Task: estimate the SevenNet-0 (machine-learned potential) result for monoclinic Cu2SnS3 ((001) plane strained biaxially by -2.4%).
Answer: strain energy 6.900 meV per atom and ⟨σ∥⟩ (tension positive) -2.283 GPa

Q: What does optB88-vdW give for Ga2AsSb (space group P-4m2) (remark: doubtful: the k-mesh, or the interpolation on it, may be too coarse)?
A: The electronic density of states near the Fermi level (within about 0.2 eV) is 0.411 states/eV per atom.